Calculated properties

O vacancy in low-density a-InGaZnO4 (density 5.24 g/cm³), 168-atom cell, configuration 5
functional: DD-PBE0
remark: a learned potential made the glass; not checked against measurements; corrected for the glass's own relaxation
migration energy for long-range transport measured from the global-minimum site, charge state +2: 2.19 eV